r²SCAN run on FeCo5 intermetallic (Cmmm, no. 65) finished: net magnetic moment = 2.07 μB per atom
r²SCAN run on Li2PaNpS4 (P2/m) finished: net magnetic moment = 0.00 μB per atom
r²SCAN run on Mn4 S1 Se5 (C2/m, no. 12) finished: net magnetic moment = 1.60 μB per atom
r2SCAN+U run on O8 P2 Rb2 V1 (Pnma, no. 62) finished: net magnetic moment = 0.08 μB per atom
r²SCAN run on lithium ruthenium technetium oxide (Li4RuTcO6) (C2, no. 5) finished: net magnetic moment = 0.00 μB per atom
r²SCAN run on Y2FeNiC (P4/mmm) finished: net magnetic moment = 0.00 μB per atom
r²SCAN run on niobium nickel selenide (Nb2NiSe4) (C2/m, no. 12) finished: net magnetic moment = 0.00 μB per atom
r²SCAN run on Y3Co2Cu (P4/mmm) finished: net magnetic moment = 0.00 μB per atom
r²SCAN run on V3MnIr4 intermetallic (Cmmm, no. 65) finished: net magnetic moment = 0.06 μB per atom
r²SCAN run on Pd12Pt5Au intermetallic (C2/m, no. 12) finished: net magnetic moment = 0.38 μB per atom
r²SCAN run on HfNi12Zn2Ga (P4/mmm) finished: net magnetic moment = 0.24 μB per atom
r²SCAN run on Y12Ru6Sn intermetallic (Im-3, no. 204) finished: net magnetic moment = 0.10 μB per atom
r²SCAN run on potassium magnesium neptunium oxide (K4MgNp3O12) (Im-3m, no. 229) finished: net magnetic moment = 0.00 μB per atom
r²SCAN run on NbCo6Ga5 intermetallic (Cmmm, no. 65) finished: net magnetic moment = 0.00 μB per atom
r2SCAN+U run on thallium nickelate (TlNiO3) (Pnma, no. 62) finished: net magnetic moment = 0.20 μB per atom
r2SCAN+rVV10 run on thallium actinium neptunium telluride (Tl3AcNp2Te6) (C2/m, no. 12) finished: net magnetic moment = 0.67 μB per atom
r²SCAN run on Gd2IrPb intermetallic (P4/mmm, no. 123) finished: net magnetic moment = 0.00 μB per atom
r2SCAN+U+rVV10 run on LiTlFeCl5 (C2/c) finished: net magnetic moment = 0.00 μB per atom
r²SCAN run on TiTaRhIr intermetallic (I-4m2, no. 119) finished: net magnetic moment = 0.00 μB per atom
r²SCAN run on Sc2Zn3Ga intermetallic (Pmm2, no. 25) finished: net magnetic moment = 0.09 μB per atom
r²SCAN run on Co4Ir3 intermetallic (Immm, no. 71) finished: net magnetic moment = 0.00 μB per atom
r²SCAN run on cesium chromium hydride (CsCrH4) (C2/m, no. 12) finished: net magnetic moment = 0.00 μB per atom
r²SCAN run on nickel ruthenium arsenide (NiRuAs4) (P2/m, no. 10) finished: net magnetic moment = 0.06 μB per atom
r²SCAN run on potassium magnesium osmium oxide (K2MgOs3O12) (R-3m, no. 166) finished: net magnetic moment = 0.00 μB per atom